Computed values

| crystal | space group | method | result |
|---|---|---|---|
| Cd3BeSe4 | P-43m | PBEsol, with HSE06's band energies | acoustic phonon contribution to electron resistivity (to the nearest 5%) 0.00 %; momentum relaxation time τm of electrons 53 fs; mobility of electrons along the most favourable axis, calculated with full matrix elements 600 cm2/V·s; thermopower magnitude at an electron density of 10¹⁸ cm⁻³ from the same model 230 μV/K; electron density-of-states effective mass (HSE06) 0.15 mₑ; n-type weighted mobility μn(md*/m0)^(3/2) 34 cm2/V·s |
| orthorhombic BaCaSn | Pnma, #62 | PBEsol, with HSE06's band energies | acoustic phonon contribution to electron resistivity (to the nearest 5%) 0.00 %; momentum relaxation time τm of electrons 38 fs; mobility of electrons along the most favourable axis, calculated with full matrix elements 440 cm2/V·s; thermopower magnitude at an electron density of 10¹⁸ cm⁻³ from the same model 350 μV/K; electron density-of-states effective mass (HSE06) 0.38 mₑ; hole momentum relaxation time 16 fs |
| tetragonal Cu₂MgSiTe₄ | I4̄2m, #121 | PBEsol, with HSE06's band energies | acoustic phonon contribution to electron resistivity (to the nearest 5%) 5 %; momentum relaxation time τm of electrons 67 fs; mobility of electrons along the most favourable axis, calculated with full matrix elements 330 cm2/V·s; thermopower magnitude at an electron density of 10¹⁸ cm⁻³ from the same model 390 μV/K; electron density-of-states effective mass (HSE06) 0.65 mₑ; electron mobility perpendicular to the c axis in a tetragonal, trigonal or hexagonal crystal 330 cm2/V·s |
| tetragonal LaZnPO | P4/nmm, #129 | PBEsol, with HSE06's band energies | acoustic phonon contribution to electron resistivity (to the nearest 5%) 15 %; momentum relaxation time τm of electrons 27 fs; mobility of electrons along the most favourable axis, calculated with full matrix elements 230 cm2/V·s; thermopower magnitude at an electron density of 10¹⁸ cm⁻³ from the same model 300 μV/K; electron density-of-states effective mass (HSE06) 0.32 mₑ; electron mobility perpendicular to the c axis in a tetragonal, trigonal or hexagonal crystal 230 cm2/V·s |
| tetragonal NaCd₂InTe₄ | I4̄2m, #121 | PBEsol, with HSE06's band energies | acoustic phonon contribution to electron resistivity (to the nearest 5%) 0.00 %; momentum relaxation time τm of electrons 56 fs; mobility of electrons along the most favourable axis, calculated with full matrix elements 660 cm2/V·s; thermopower magnitude at an electron density of 10¹⁸ cm⁻³ from the same model 240 μV/K; electron density-of-states effective mass (HSE06) 0.14 mₑ; electron mobility perpendicular to the c axis in a tetragonal, trigonal or hexagonal crystal 640 cm2/V·s |
| monoclinic RbAgCl₄ | C2/c, #15 | PBEsol, with HSE06's band energies | acoustic phonon contribution to electron resistivity (to the nearest 5%) 5 %; momentum relaxation time τm of electrons 1 fs; mobility of electrons along the most favourable axis, calculated with full matrix elements 0.0 cm2/V·s; thermopower magnitude at an electron density of 10¹⁸ cm⁻³ from the same model 780 μV/K; electron density-of-states effective mass (HSE06) 12.53 mₑ; n-type weighted mobility μn(md*/m0)^(3/2) 10 cm2/V·s |
| calcite-type indium(III) borate | R3̄c, #167 | PBEsol, with HSE06's band energies | acoustic phonon contribution to electron resistivity (to the nearest 5%) 0.00 %; momentum relaxation time τm of electrons 19 fs; mobility of electrons along the most favourable axis, calculated with full matrix elements 82 cm2/V·s; thermopower magnitude at an electron density of 10¹⁸ cm⁻³ from the same model 350 μV/K; electron density-of-states effective mass (HSE06) 0.46 mₑ; absolute value of the Seebeck coefficient S at p = 10¹⁸ cm⁻³ (p-type, same model) 670 μV/K |
| hexagonal InAlO₃ | P6₃/mmc, #194 | PBEsol, with HSE06's band energies | acoustic phonon contribution to electron resistivity (to the nearest 5%) 0.00 %; momentum relaxation time τm of electrons 54 fs; mobility of electrons along the most favourable axis, calculated with full matrix elements 330 cm2/V·s; thermopower magnitude at an electron density of 10¹⁸ cm⁻³ from the same model 290 μV/K; electron density-of-states effective mass (HSE06) 0.30 mₑ; relative contribution of acoustic modes to the resistivity of holes, to the nearest 5% 10 % |